Computed values

wurtzite aluminum nitride, Sc–vacancy complex (Sc_Al–V_N), charge 0, spin 1/2, about Cs symmetry, nucleus: Al with 3 N at 1.88 to 1.90 Å, 2.93 Å from the atom with the most spin
functional: DD-PBE0 on HSE06 geometries
quadrupole coupling constant C_Q(²⁷Al): 10.7 MHz
local spin population from Voronoi analysis: 0.043 electrons